Simulation summary

[DFT (PBEsol)] trigonal MgCd₂Zn₅S₈ (No. 156): shear modulus (Hill average) = 25.30 GPa, Young's modulus (Hill average) = 67.68 GPa, elastic constant C11 = 103.2 GPa, elastic constant C12 = 53.02 GPa, elastic constant C13 = 45.81 GPa
[PET-OMAD-S (machine-learned potential)] Mg3RhAg2 (P4/mmm): shear modulus (Hill average) = 36.83 GPa, Young's modulus (Hill average) = 95.60 GPa, elastic constant C11 = 118.5 GPa, elastic constant C12 = 61.71 GPa, elastic constant C13 = 66.94 GPa, elastic constant C33 = 88.46 GPa
[MACE-MPA-0+D3(BJ) (machine-learned potential)] CdAlAsO (Pca21): shear modulus (Hill average) = 17.48 GPa, Young's modulus (Hill average) = 48.96 GPa, highest zone-centre vibration of the computed cell = 631.7 cm⁻¹, Poisson's ratio (Hill average) = 0.400, longitudinal speed of sound in a polycrystal = 4.543 km/s, transverse speed of sound in a polycrystal = 1.853 km/s
[MACE-MPA-0+D3(BJ) (machine-learned potential)] tetragonal CeNI (No. 129): shear modulus (Hill average) = 26.53 GPa, Young's modulus (Hill average) = 63.82 GPa, elastic constant C11 = 116.1 GPa, elastic constant C12 = 23.31 GPa, elastic constant C13 = 12.18 GPa, elastic constant C33 = 39.57 GPa